Simulation summary

Formula & Space group & Theory & Result \\
\hline
magnesium zinc selenide (MgZnSe₂) & R3m, No. 160 & GLLB-SC & hole effective mass mh* harmonically averaged over directions 0.394 m_0 \\
AuCd intermetallic & R3̄m, No. 166 & GGA-PBEsol & calculated Eg 0.00 eV \\
Sc₂Nb₂Al₃GaSb₄ & Cm, No. 8 & MACE-MPA-0 (machine-learned potential) & mean atomic volume 19.9 Å3/atom \\
yttrium scandium nitride (YSc₂N₃) & Immm, No. 71 & GGA-PBE & VRH shear modulus G 136.7 GPa; isotropic Young's modulus in the Voigt–Reuss–Hill (VRH) scheme 327.9 GPa; ν (Hill average) 0.199; longitudinal wave velocity of the polycrystalline aggregate 8.662 km s⁻¹; transverse sound velocity vt of the polycrystalline aggregate 5.308 km s⁻¹; Debye temperature derived from elastic moduli 749.8 K \\